Calculated properties

r2SCAN run on Al4Ni3Co (No. 123) finished: σ_abs/V for a small spherical nanoparticle in water at λ = 400–700 nm = 20 μm²/μm³, σ_abs/V for a small spherical nanoparticle in water at λ = 700–1350 nm = 8.9 μm²/μm³
r2SCAN run on TiZr5 (No. 189) finished: σ_abs/V for a small spherical nanoparticle in water at λ = 400–700 nm = 12 μm²/μm³, σ_abs/V for a small spherical nanoparticle in water at λ = 700–1350 nm = 3.6 μm²/μm³
r2SCAN run on epsilon-diiron nitride (No. 162) finished: σ_abs/V for a small spherical nanoparticle in water at λ = 400–700 nm = 16 μm²/μm³, σ_abs/V for a small spherical nanoparticle in water at λ = 700–1350 nm = 5.4 μm²/μm³
r2SCAN run on NbBaS3 (No. 194) finished: σ_abs/V for a small spherical nanoparticle in water at λ = 400–700 nm = 13 μm²/μm³, σ_abs/V for a small spherical nanoparticle in water at λ = 700–1350 nm = 6.4 μm²/μm³
r2SCAN run on LaPd4In8 (I4/mmm) finished: σ_abs/V for a small spherical nanoparticle in water at λ = 400–700 nm = 16 μm²/μm³, σ_abs/V for a small spherical nanoparticle in water at λ = 700–1350 nm = 4.3 μm²/μm³
r2SCAN run on Ir2B (No. 43) finished: σ_abs/V for a small spherical nanoparticle in water at λ = 400–700 nm = 13 μm²/μm³, σ_abs/V for a small spherical nanoparticle in water at λ = 700–1350 nm = 4.2 μm²/μm³
r2SCAN run on VGe2 (I4/mmm) finished: σ_abs/V for a small spherical nanoparticle in water at λ = 400–700 nm = 8.1 μm²/μm³, σ_abs/V for a small spherical nanoparticle in water at λ = 700–1350 nm = 4.2 μm²/μm³
r2SCAN run on YP2 (P21/c) finished: σ_abs/V for a small spherical nanoparticle in water at λ = 400–700 nm = 6.7 μm²/μm³, σ_abs/V for a small spherical nanoparticle in water at λ = 700–1350 nm = 1.3 μm²/μm³
r2SCAN run on low-temperature covellite (copper(II) sulphide) finished: σ_abs/V for a small spherical nanoparticle in water at λ = 400–700 nm = 11 μm²/μm³, σ_abs/V for a small spherical nanoparticle in water at λ = 700–1350 nm = 23 μm²/μm³
r2SCAN run on InNi5Y12 (No. 71) finished: σ_abs/V for a small spherical nanoparticle in water at λ = 400–700 nm = 18 μm²/μm³, σ_abs/V for a small spherical nanoparticle in water at λ = 700–1350 nm = 5.2 μm²/μm³
r2SCAN run on PbZr3O (No. 63) finished: σ_abs/V for a small spherical nanoparticle in water at λ = 400–700 nm = 16 μm²/μm³, σ_abs/V for a small spherical nanoparticle in water at λ = 700–1350 nm = 5.8 μm²/μm³
r2SCAN run on Cr3GeN (P-421m) finished: σ_abs/V for a small spherical nanoparticle in water at λ = 400–700 nm = 14 μm²/μm³, σ_abs/V for a small spherical nanoparticle in water at λ = 700–1350 nm = 5.7 μm²/μm³